Simulation summary

Y₅Ge₃ (P6₃/mcm) by r2SCAN meta-GGA => ratio of the second-greatest to the greatest of the three principal plasma energies 0.93, share of sunlight that a flat surface absorbs 53 %, transmittance of daylight through a film 10 nm thick 28.3 %, plasmonic quality −ε1/ε2 at 555 nm 0.00, reflectance at 555 nm 45 %, contrast of the reflectance between polarisations at 555 nm 3 points